Computed values

[r²SCAN+rVV10] atomic N on the (2×1)-reconstructed germanium (100) surface whose dimers each carry one OH and one H, with OH always on the same side of the row, 0.78/nm² coverage (remark: the gap nearly closes, so it's sensitive to the cell and method; at best metastable, as a reacted form is lower in r2SCAN+rVV10; a bond of the surface opens): substrate deformation energy E_def,sub = 0.99 eV, interaction term of the adsorption energy, with adsorbate and surface in their deformed geometries = -4.47 eV, Ec^nl contribution to E_ads = -0.08 eV, zero-point vibrational energy difference upon adsorption = 0.08 eV, top harmonic vibrational wavenumber of the adsorbate = 845 cm-1
[r²SCAN+rVV10] Cl2 adsorbed on 4H-SiC(0001), with one H on each top Si atom, coverage 1.02 per nm², intact: substrate deformation energy E_def,sub = 0.00 eV, adsorbate strain energy (distortion/interaction analysis) = 0.01 eV, interaction term of the adsorption energy, with adsorbate and surface in their deformed geometries = -0.18 eV, Ec^nl contribution to E_ads = -0.11 eV, zero-point vibrational energy difference upon adsorption = 0.01 eV, top harmonic vibrational wavenumber of the adsorbate = 499 cm-1
[r²SCAN+rVV10] (benzene)(1,3-cyclohexadiene)ruthenium adsorbed on bare Ru(0001), intact molecule, surface coverage 0.99 nm^-2 (remark: partly dissociated, with a bond stretched by over 18%; at best metastable, as a reacted form is lower in r2SCAN+rVV10): substrate deformation energy E_def,sub = 0.26 eV, adsorbate strain energy (distortion/interaction analysis) = 5.48 eV, interaction term of the adsorption energy, with adsorbate and surface in their deformed geometries = -8.34 eV, Ec^nl contribution to E_ads = -1.33 eV
[r²SCAN+rVV10] atomic N adsorbed on amorphous Si3N4 with 4.3 NH2 and 4.3 NH per nm², 0.86/nm² coverage (remark: one small patch, and a learned potential made the glass; the surface is metastable, as it has a lower form; a bond of the surface opens): substrate deformation energy E_def,sub = 2.72 eV, interaction term of the adsorption energy, with adsorbate and surface in their deformed geometries = -5.73 eV, Ec^nl contribution to E_ads = -0.07 eV, zero-point vibrational energy difference upon adsorption = 0.11 eV, top harmonic vibrational wavenumber of the adsorbate = 1285 cm-1
[r²SCAN+rVV10] SiMe2(NMe2)2 adsorbed on bare C54-TiSi2(001), intact molecule, surface coverage 0.64 nm^-2 (remark: the thin slab distorts; the surface is metastable, as it has a lower form): substrate deformation energy E_def,sub = 0.20 eV, adsorbate strain energy (distortion/interaction analysis) = 0.52 eV, interaction term of the adsorption energy, with adsorbate and surface in their deformed geometries = -2.00 eV, Ec^nl contribution to E_ads = -0.68 eV
[r²SCAN+rVV10] HfCp2Cl2 adsorbed on dried amorphous SiO2, with strained, exposed Si and 1.4 free OH per nm², intact molecule, surface coverage 0.69 nm^-2 (remark: one small patch, and a learned potential made the glass; the surface is metastable, as it has a lower form): substrate deformation energy E_def,sub = 2.57 eV, adsorbate strain energy (distortion/interaction analysis) = 1.25 eV, interaction term of the adsorption energy, with adsorbate and surface in their deformed geometries = -4.97 eV, Ec^nl contribution to E_ads = -0.57 eV
[r²SCAN+rVV10] tricarbonyl(2,3-dimethylbutadiene)ruthenium adsorbed on Si(100)-(2×1), with one H on each dimer atom, intact molecule, surface coverage 0.85 nm^-2: substrate deformation energy E_def,sub = 0.01 eV, adsorbate strain energy (distortion/interaction analysis) = 0.01 eV, interaction term of the adsorption energy, with adsorbate and surface in their deformed geometries = -0.55 eV, Ec^nl contribution to E_ads = -0.45 eV
[r²SCAN+rVV10] MeOH adsorbed on bare amorphous InGaZnO4, intact molecule, surface coverage 0.86 nm^-2 (remark: one small patch, and a learned potential made the glass): substrate deformation energy E_def,sub = 0.28 eV, adsorbate strain energy (distortion/interaction analysis) = 0.09 eV, interaction term of the adsorption energy, with adsorbate and surface in their deformed geometries = -1.94 eV, Ec^nl contribution to E_ads = -0.16 eV, zero-point vibrational energy difference upon adsorption = 0.06 eV, top harmonic vibrational wavenumber of the adsorbate = 3131 cm-1